Simulation summary

r²SCAN+rVV10 predicts that the etch step (*CH2)SiF3 + HF(g) + H2O(g) → *CH3 + H2O(g) + SiF4(g) (HF breaking the last Si-C back bond, with H2O as the proton's relay) on (101)-oriented α-cristobalite SiO2 with 4.9 single surface silanol groups per square nanometer (lateral cell size: 1.63 nm²) has a length of the newly formed C–H bond in the product of 1.09 Å.